Computed values

SnTiS4, two-dimensional crystal
functional: PBE
electron affinity (EA): 6.3 eV

BiPTa2O4S4, two-dimensional crystal
functional: PBEsol
remark: doubtful
electron affinity (EA): 4.0 eV

Ga2In2SSe3, two-dimensional crystal, +1.5% biaxial strain in its plane
functional: PBEsol
remark: doubtful
electron affinity (EA): 4.4 eV

PtAsF, two-dimensional crystal, +0.75% uniaxial strain in its plane, at right angles to a shortest lattice vector
functional: LDA
remark: doubtful
electron affinity (EA): 4.5 eV

SnGeSe2, sheet, +4.5% biaxial strain in its plane
functional: rev-vdW-DF2
electron affinity (EA): 4.1 eV

BiI3, two-dimensional crystal
functional: PBEsol+D3(BJ)
electron affinity (EA): 3.8 eV

W2Se3Te, sheet
functional: r²SCAN+rVV10
remark: doubtful
electron affinity (EA): 3.9 eV

AlFeP2S6, sheet, -1.2% uniaxial strain along a shortest lattice vector
functional: PBEsol
electron affinity (EA): 4.3 eV